Calculated properties

With r²SCAN-D4//ωB97X-D3(BJ), we obtain for dissociative ionization of gas-phase RhFCl by electron impact to give RhF⁺ + Cl + 2e⁻ (remark: not checked against measurements) a thermochemical threshold energy at 0 K of 12.77 eV. With B2GP-PLYP-D3(BJ)//ωB97X-D3(BJ), we obtain for the gas-phase dissociative electron attachment e⁻ + Te(NH2)(NEtMe) → Te(NEtMe) + NH2⁻ (remark: not checked against measurements) a thermochemical threshold energy at 0 K of 1.49 eV. Calculations on the gas-phase dissociative electron attachment e⁻ + ZnEtCl → ZnEt + Cl⁻ with B2GP-PLYP-D3(BJ)//ωB97X-D3(BJ) (remark: not checked against measurements) yield a thermochemical threshold energy at 0 K of 1.06 eV. Calculations on the gas-phase ion-pair formation e⁻ + AlMe(nBu) → Al(nBu)⁺ + CH3⁻ + e⁻ with B2GP-PLYP-D3(BJ)//ωB97X-D3(BJ) (remark: not checked against measurements) yield a thermochemical threshold energy at 0 K of 9.06 eV. With ωB97M-V//ωB97X-D3(BJ), we obtain for dissociative ionization of gaseous VOBr into VO + Br⁺ + 2 e⁻ by electron impact (remark: not checked against measurements) a thermochemical threshold energy at 0 K of 15.54 eV. With r²SCAN-D4//ωB97X-D3(BJ), we obtain for the gas-phase dissociative electron attachment e⁻ + MoCl2(CO)3 → MoCl2(CO)2⁻ + CO (remark: not checked against measurements; a ground state's spin is unsure) a thermochemical threshold energy at 0 K of -1.77 eV. Calculations on the gas-phase dissociative electron attachment e⁻ + SiHBr3 → SiBr3⁻ + H with PBE0-D3(BJ)//ωB97X-D3(BJ) (remark: not checked against measurements) yield a thermochemical threshold energy at 0 K of 0.53 eV. With r²SCAN-D4//ωB97X-D3(BJ), we obtain for the gas-phase dissociative ionization e⁻ + TaH2Cl → TaHCl + H⁺ + 2 e⁻ (remark: not checked against measurements; a ground state's spin is unsure) a thermochemical threshold energy at 0 K of 16.80 eV. Calculations on the gas-phase dissociative ionization e⁻ + Co(NH2)(chd) → Co(NH2)⁺ + chd + 2 e⁻ (chd: 1,3-cyclohexadiene) with ωB97M-V//ωB97X-D3(BJ) (remark: not checked against measurements; a ground state's spin is unsure) yield a thermochemical threshold energy at 0 K of 9.03 eV. Calculations on the gas-phase dissociative electron attachment e⁻ + SiMe2(SMe) → SiMe2 + SMe⁻ with PBE0-D3(BJ)//ωB97X-D3(BJ) (remark: not checked against measurements) yield a thermochemical threshold energy at 0 K of 1.18 eV. With ωB97M-V//ωB97X-D3(BJ), we obtain for the gas-phase dissociative electron attachment e⁻ + OsF → Os + F⁻ (remark: not checked against measurements; includes a large, rough spin-orbit shift) a thermochemical threshold energy at 0 K of 1.03 eV. With r²SCAN-D4//ωB97X-D3(BJ), we obtain for the gas-phase dissociative electron attachment e⁻ + InMe2(NEtMe) → InMe2⁻ + NEtMe (remark: not checked against measurements) a thermochemical threshold energy at 0 K of 1.23 eV.